Calculated properties

Sr2Rh3As2 (space group C2/m) / r2SCAN / mean interband ε2 from 800 to 2500 nm: 25
CaRh2GaSi (space group I4mm) / r2SCAN / nearest neighbours (Rh–Si): 2.34 Å / nearest neighbours (Rh–Ga): 2.47 Å / nearest neighbours (Ca–Ga): 3.19 Å